Q: What does PBEsol give for Mn2FeCo7 [P1]?
A: The average distance d_avg from Co to the 8 nearest atoms is 2.418 Å.